Simulation summary

formula, space group, measured, functional, result
BaTiMnAs2O, "Pmmm, no. 47", -, PBEsol, D_calc 6.054 g/cc; average nearest-neighbor distance ⟨d_NN⟩ 2.414 angstrom; average distance between Ti and its 2 nearest neighbours 1.961 angstrom; average distance between Mn and its 2 nearest neighbours 2.020 angstrom
Cd2Ni3Si, "R-3m, no. 166", -, r2SCAN, D_calc 8.772 g/cc; average nearest-neighbor distance ⟨d_NN⟩ 2.464 angstrom; length of lattice vector a 5.067 angstrom; unit-cell parameter c 10.96 angstrom; average distance from the Cd site to its 16 nearest neighbors 2.889 angstrom
WMoIrAl, "F-43m, no. 216", -, r2SCAN, D_calc 13.95 g/cc; average nearest-neighbor distance ⟨d_NN⟩ 2.682 angstrom; length of lattice vector a 6.193 angstrom; average distance from the Ir site to its 8 nearest neighbors 2.682 angstrom
Mg2CdSc6Ga3, Cmmm, -, r2SCAN, D_calc 4.329 g/cc; average nearest-neighbor distance ⟨d_NN⟩ 2.943 angstrom; length of lattice vector a 4.854 angstrom; cell parameter along the b axis 14.56 angstrom; unit-cell parameter c 6.945 angstrom; average distance from the Ga site to its 8 nearest neighbors 2.914 angstrom
HgZnSe2, P3m1, -, HSE06, D_calc 6.702 g/cc; average nearest-neighbor distance ⟨d_NN⟩ 2.541 angstrom; length of lattice vector a 4.187 angstrom; unit-cell parameter c 13.84 angstrom; average distance from the Se site to its 4 nearest neighbors 2.577 angstrom
HfPdGeSi, "Pmn21, no. 31", -, PBEsol, D_calc 9.434 g/cc; average nearest-neighbor distance ⟨d_NN⟩ 2.612 angstrom; length of lattice vector a 3.634 angstrom; cell parameter along the b axis 5.721 angstrom; unit-cell parameter c 6.529 angstrom; average distance from the Hf site to its 10 nearest neighbors 2.817 angstrom
TaRh, "Cmcm, no. 63", -, r2SCAN, D_calc 14.70 g/cc; average nearest-neighbor distance ⟨d_NN⟩ 2.591 angstrom; length of lattice vector a 2.899 angstrom; cell parameter along the b axis 9.979 angstrom; unit-cell parameter c 4.433 angstrom; average distance from the Rh site to its 11 nearest neighbors 2.779 angstrom
ScTiP2, "I41/amd, no. 141", -, r2SCAN, D_calc 3.784 g/cc; average nearest-neighbor distance ⟨d_NN⟩ 2.533 angstrom; length of lattice vector a 5.139 angstrom; unit-cell parameter c 10.29 angstrom; average distance from the Ti site to its 6 nearest neighbors 2.553 angstrom
SnHgS2, "P3m1, no. 156", -, PBEsol, D_calc 6.025 g/cc; average nearest-neighbor distance ⟨d_NN⟩ 2.785 angstrom; length of lattice vector a 3.625 angstrom; average distance from the Sn site to its 6 nearest neighbors 2.569 angstrom
Er3Sb2Te, "P-3m1, no. 164", -, PBEsol, D_calc 8.272 g/cc; average nearest-neighbor distance ⟨d_NN⟩ 3.062 angstrom; length of lattice vector a 4.345 angstrom; unit-cell parameter c 10.72 angstrom; average distance from the Er site to its 6 nearest neighbors 3.080 angstrom
In3PAsSb, "C222, no. 21", -, r2SCAN, D_calc 5.343 g/cc; average nearest-neighbor distance ⟨d_NN⟩ 2.646 angstrom; length of lattice vector a 6.190 angstrom; cell parameter along the b axis 18.56 angstrom; unit-cell parameter c 6.190 angstrom; average distance from the In site to its 4 nearest neighbors 2.683 angstrom
potassium metazirconate (K2ZrO3), "Cmmm, no. 65", "K2ZrO3 (Pnma): density 3.3 g/cm³ (single crystal, X-ray density, X-ray diffraction)", HSE06, D_calc 3.735 g/cc; average nearest-neighbor distance ⟨d_NN⟩ 2.241 angstrom; length of lattice vector a 4.554 angstrom; cell parameter along the b axis 12.98 angstrom; unit-cell parameter c 3.270 angstrom; average distance from the K site to its 5 nearest neighbors 2.645 angstrom
Mg4TaNbN6, "C2, no. 5", -, r2SCAN, "D_calc 6.055 g/cc; average nearest-neighbor distance ⟨d_NN⟩ 2.126 angstrom; length of lattice vector a 5.353 angstrom; cell parameter along the b axis 9.257 angstrom; unit-cell parameter c 5.349 angstrom; ∠(a, c) of the conventional cell 109.7 degrees"
As4O7, P-1, -, r2SCAN, D_calc 4.608 g/cc; average nearest-neighbor distance ⟨d_NN⟩ 1.797 angstrom; unit-cell parameter c 7.003 angstrom; average first-shell bond length around the As site 2.103 angstrom
Al2O3, R-3, "Al2O3 (R-3c): density 3.98 g/cm³ (ceramic, sintered)", r2SCAN, D_calc 3.794 g/cc; average nearest-neighbor distance ⟨d_NN⟩ 1.846 angstrom; length of lattice vector a 4.802 angstrom; unit-cell parameter c 13.41 angstrom; average distance from the Al site to its 6 nearest neighbors 1.916 angstrom
TaZn2Sb, "I-4m2, no. 119", -, r2SCAN, D_calc 10.62 g/cc; average nearest-neighbor distance ⟨d_NN⟩ 2.783 angstrom; length of lattice vector a 3.935 angstrom; unit-cell parameter c 8.751 angstrom; average distance from the Ta site to its 12 nearest neighbors 2.889 angstrom